The (01-12) surface of ZnAl2 in P-3m1, No. 164 was studied in r²SCAN, where its surface energy equals 0.9 J/m².
Within r²SCAN+U+rVV10, the (21-34) surface of Li3CuF6 in R-3, No. 148 is found to have a surface energy of 0.8 J/m².
Within r²SCAN, the (10-12) surface of ZrBi in P63/mmc is found to have a surface energy of 0.8 J/m².
The (31-1) surface of Sr4SeS3 in C2/m was studied in r²SCAN+rVV10, where its surface energy equals 0.6 J/m².
The (20-1) surface of BiTeO4 in Cc, No. 9 was studied in r²SCAN+rVV10, where its surface energy equals 0.8 J/m².
The (103) surface of CdGaBO4 in I-4, No. 82 was studied in r²SCAN, where its surface energy equals 1.2 J/m².
The (30-31) surface of LaTiGe3 in P63/mmc, No. 194 was studied in r²SCAN, where its surface energy equals 1.3 J/m².
Within r²SCAN, the (110) surface of CsCl-type AuZn is found to have a surface energy of 0.9 J/m².
The (221) surface of PtCu3 in Pm-3m was studied in r²SCAN, where its surface energy equals 1.8 J/m².
Within r²SCAN, the (411) surface of LaMg8Al4 in I4/mmm, No. 139 is found to have a surface energy of 0.9 J/m².
The (110) surface of cadmium selenite in Pnma, No. 62 was studied in r²SCAN+rVV10, where its surface energy equals 0.7 J/m².
Within r²SCAN, the (210) surface of CaPdSb in Pnma, No. 62 is found to have a surface energy of 0.8 J/m².
Within r²SCAN+rVV10, the (0001) surface of ordered Sc1.5In0.5N in P63/mmc, No. 194 is found to have a surface energy of 1.9 J/m².
Within r²SCAN+rVV10, the (101) surface of NaLiBi in Pmmn, No. 59 is found to have a surface energy of 0.4 J/m².
Within r²SCAN, the (010) surface of Rb8Na16Sb8TeSe31 in Cm is found to have a surface energy of 0.3 J/m².
Within r²SCAN+rVV10, the (0001) surface of Pb2Bi2Te5 in P-3m1, No. 164 is found to have a surface energy of 0.1 J/m².